Compound & Case & Theory & Remark & Result \\
\hline
clean (0001) surface of ruthenium & reaction RuCpEt(CO)2 → C9H9O2Ru* + H* (by C-H scission; RuCpEt(CO)2 = dicarbonyl(cyclopentadienyl)(ethyl)ruthenium), 1.01 nm² supercell, gas pressure 10 Pa & transition-state theory on rev-vdW-DF2//r²SCAN+rVV10 & this method missed its lab check on sticking probabilities; a lower path may exist; with estimated vibrations & log10 of the net rate per site in s⁻¹, ignoring competing reactions (150 °C) 4.2; log10 of the net rate per site in s⁻¹, ignoring competing reactions (250 °C) 4.2; log10 of the net rate per site in s⁻¹, ignoring competing reactions (350 °C) 4.1; log10 of the net rate per site in s⁻¹, ignoring competing reactions (450 °C) 4.1 \\
amorphous Al2O3 surface bearing 7.2 OH groups per nm² & reaction O-H* + WCl5 → O-WCl4* + HCl at a full inhibitor layer of (dimethylamino)trimethylsilane (bound by SiMe3(NMe2) + H* → SiC3H9* + C2H7N; 2.7 per nm²), less one molecule per cell,, 1.11 nm² supercell, gas pressure 10 Pa & transition-state theory on r²SCAN+rVV10 & not checked against measurements; an unconfirmed saddle; one patch of a glass that a learned potential made; the slab has a lower form; with estimated vibrations & log10 of the net rate per site in s⁻¹, ignoring competing reactions (250 °C) 4.1; log10 of the net rate per site in s⁻¹, ignoring competing reactions (400 °C) 4.0; log10 of the net rate per site in s⁻¹, ignoring competing reactions (550 °C) 4.0 \\